DFT-r2SCAN predicts that Tm6Ta5C11 (P2/m) has a shear modulus of 147 GPa and a Young's modulus of 354 GPa.
DFT-r2SCAN predicts that the (112) HfCu2 surface (I4/mmm) has a surface energy of 2.01 J/m2.
DFT-r2SCAN predicts that the (311) ZnTa2N4 surface (Fd-3m) has a surface energy of 1.73 J/m2.
DFT-r2SCAN predicts that Ca3Cd2As2Se2 (Pnnm) has a shear modulus of 23 GPa and a Young's modulus of 59 GPa.
SCAN gives HfNbO4 (P21) (remark: the magnetic order is undecided) a net moment of 0.17 μB/atom.
DFT-r2SCAN gives BeGa2SnAs4 (Pmn21) a shear modulus of 47 GPa and a Young's modulus of 115 GPa.
DFT-r2SCAN gives the (10-10) MgZn2-type HfAl2 surface a surface energy of 1.85 J/m2.
DFT-HSE06 predicts that Lu3TaO7 (P21/c) has a theoretical band gap of 5.34 eV.